Calculations on PdAgLi2 in Fm-3m with PET-MAD-S 1.6 (machine-learned potential) yield a B0 of 63 GPa.
Calculations on TiW4 in Fmmm (+1.6% biaxial strain in the (001) plane, other dimensions held) with DFT (PBE) yield an electronic DOS in a window of about ±0.2 eV centered on the Fermi energy of 0.698 states/eV per atom, an energy relative to the unstrained structure of 15.44 meV atom⁻¹ and an average in-plane normal stress (+ tensile, − compressive) of 9.063 GPa.
Calculations on TiMnGa2 in Cmmm with DFT (PBEsol) yield an electronic DOS in a window of about ±0.2 eV centered on the Fermi energy of 0.652 states/eV per atom, a spin polarization near EF of 4.19 % and a largest local magnetic moment (spin contribution) of 2.496 Bohr magnetons.
With DFT (PBEsol), we obtain for Co3NiIn2 in Amm2 a net magnetic moment μ of 0.7 μB/atom.
Calculations on AlGa2P2As in Imm2 with PBE+D3(BJ) (remark: doubtful) yield an average electron effective mass of 0.35 m_e.
With DFT-LDA, we obtain for VHfN2 in P4/mmm (-2.4% [100] uniaxial strain) (remark: not the ground state) a calculated energy gap of 0.0 eV.
Calculations on AlIn4N3Sb2 in Cm with DFT (PBEsol) yield an electronic DOS in a window of about ±0.2 eV centered on the Fermi energy of 0.246 states/eV per atom.
Calculations on Co5CuS8 in F-43m (-0.5% (111) biaxial strain) with PET-OMat-S (machine-learned potential) yield an energy relative to the unstrained structure of 0.210 meV atom⁻¹ and an average in-plane normal stress (+ tensile, − compressive) of -0.778 GPa.
With DFT (PBE), we obtain for Nb2Se8I in I422 an atomic volume of 28 Å³/atom.
Calculations on AgScBr4 in P2/m with PBE+D3(BJ) yield an atomic volume of 28 Å³/atom.
Calculations on CsCl-type AlRh with MACE-MPA-0 (machine-learned potential) yield a B0 of 204 GPa.
Calculations on Ga2InSb3 in P63mc with PET-OMat-S (machine-learned potential) yield an atomic volume of 32 Å³/atom.